Computed values

crystal  system  method  remark  static dielectric constant in the c-plane, strain-clamped  ε33^S (static)
wz-Al0.83Sc0.17N with a cation-site Gd concentration of 8.33%  stress-free, one quasi-random Al36Sc8Gd4N48 cell  hybrid DFT (HSE06)  -  9.22  12.10
wz-AlN with a cation-site Ga concentration of 8.33%  stress-free, one quasi-random Al44Ga4N48 cell  DFT (r2SCAN)  -  7.91  9.26
hexagonal wurtzite AlN having Mg on 18.8% of its cation sites and compensating vacancies on 6.25% of its N sites  stress-free, one quasi-random Al39Mg9N45 cell  DFT (r2SCAN)  -  8.00  9.93
wurtzite ZnO with Ca on 25% of the cation sites  (0001) film at -3% biaxial strain, one quasi-random Zn36Ca12O48 cell  DFT (LDA)  not checked against measurements  8.48  9.34
wz-Al0.67Sc0.33N with a cation-site B concentration of 16.7%  stress-free, one quasi-random Al24Sc16B8N48 cell  DFT (r2SCAN)  -  11.32  16.55
Li-Si co-doped wurtzite AlN with 12.5% Li and 25% Si on the cation sites  stress-free, one quasi-random Al30Si12Li6N48 cell  DFT (r2SCAN)  -  8.26  9.59
wz-ZnO with a cation-site Mg concentration of 50%  (0001) film at -1% biaxial strain, one quasi-random Zn24Mg24O48 cell  DFT (r2SCAN)  not checked against measurements  6.65  7.55